First-principles data

Task: estimate the HSE06 result for an interfacial O-vacancy–NH complex at the orthorhombic HfO$_2$(100)/amorphous SiO$_2$ interface (0.7 Å into the orthorhombic HfO2 from interface 1) (remark: one site in one model; this method missed its lab check).
Answer: isotropic 14N hyperfine splitting constant of the atom bearing the most spin density, in the +1 charge state 27.9 MHz